First-principles data

Formula	Symmetry	Theory	Volume [Å³/atom]
TiSiS	Pnma	r²SCAN	15